{"compound": "Zr2TiSnTe8", "space_group": "P2/m", "method": "r²SCAN", "density of states N(E) averaged over approximately EF ± 0.4 eV [states/eV per atom]": 0.376}
{"compound": "Sr₃Zn₂Al₇", "space_group": "C2/m, no. 12", "method": "PBEsol", "density of states N(E) averaged over approximately EF ± 0.4 eV [states/eV per atom]": 0.372}
{"compound": "Ni₆TiSi₄", "space_group": "P6̄m2, no. 187", "method": "r²SCAN", "density of states N(E) averaged over approximately EF ± 0.4 eV [states/eV per atom]": 0.505}
{"compound": "TaMoCN", "space_group": "P3̄m1, no. 164", "method": "BLYP", "density of states N(E) averaged over approximately EF ± 0.4 eV [states/eV per atom]": 0.308}
{"compound": "L10 NiFe", "space_group": "P4/mmm, no. 123", "system": "Re(Ni) defect, 12.5% Re-doped", "method": "r2SCAN+rVV10", "remark": "doubtful", "density of states N(E) averaged over approximately EF ± 0.4 eV [states/eV per atom]": 0.671, "spin polarization near the Fermi level [%]": -34.69, "net spin magnetization integrated over the cell [μB]": 24.25, "largest atomic spin magnetic moment [μB]": 2.765}
{"compound": "Ca₃ReO₆", "space_group": "P2₁/c, no. 14", "system": "Ta(Re) defect, 1 out of 4", "method": "HSE06", "remark": "doubtful: the run may have ended in a false, metastable or unconverged electronic or spin state", "density of states N(E) averaged over approximately EF ± 0.4 eV [states/eV per atom]": 0.060, "spin polarization near the Fermi level [%]": 99.48}
{"compound": "Cu3Au-type VPt₃", "system": "Sn(Pt) defect, 1 out of 24", "method": "optPBE-vdW", "density of states N(E) averaged over approximately EF ± 0.4 eV [states/eV per atom]": 1.004, "spin polarization near the Fermi level [%]": 72.83, "net spin magnetization integrated over the cell [μB]": 12.85, "largest atomic spin magnetic moment [μB]": 1.645}
{"compound": "Y₂RuCoSi₂", "space_group": "P4̄m2, no. 115", "method": "r²SCAN", "density of states N(E) averaged over approximately EF ± 0.4 eV [states/eV per atom]": 0.517}
{"compound": "PdPt3Cu4", "space_group": "Im-3m", "method": "r²SCAN", "remark": "doubtful: the average over energy may be far from the value at the Fermi level itself, and can even change the other way", "density of states N(E) averaged over approximately EF ± 0.4 eV [states/eV per atom]": 1.132}
{"compound": "Hf₂Nb₂CN₃", "space_group": "P4/mmm, no. 123", "method": "r2SCAN+SOC", "density of states N(E) averaged over approximately EF ± 0.4 eV [states/eV per atom]": 0.402}
{"compound": "YLu3Ni16Cd4", "space_group": "P-43m", "method": "PBEsol", "density of states N(E) averaged over approximately EF ± 0.4 eV [states/eV per atom]": 0.864, "ΔH_mix relative to YNi₄Cd (F4̄3m) and LuNi₄Cd (F4̄3m) [meV/atom]": 0.212}
{"compound": "SnHf2MoS8", "space_group": "C2/m", "method": "LAK", "density of states N(E) averaged over approximately EF ± 0.4 eV [states/eV per atom]": 0.379}
{"compound": "TiMo₅Al₂", "space_group": "R3̄m, no. 166", "system": "Zn(Al) defect, 1 out of 8", "method": "r2SCAN-L", "density of states N(E) averaged over approximately EF ± 0.4 eV [states/eV per atom]": 1.136}
{"compound": "Nb2Ni", "space_group": "I4/mcm", "method": "AM05", "density of states N(E) averaged over approximately EF ± 0.4 eV [states/eV per atom]": 1.081}
{"compound": "Pd₃InSn₂", "space_group": "Cmcm, no. 63", "method": "PBEsol", "density of states N(E) averaged over approximately EF ± 0.4 eV [states/eV per atom]": 0.441}
{"compound": "Ga₄SiGeO₂", "space_group": "C2, no. 5", "method": "r²SCAN", "density of states N(E) averaged over approximately EF ± 0.4 eV [states/eV per atom]": 0.095, "ΔH_mix relative to Ga₂SiO (I4̄2d) and Ga₂GeO (I4̄2d) [meV/atom]": 0.433}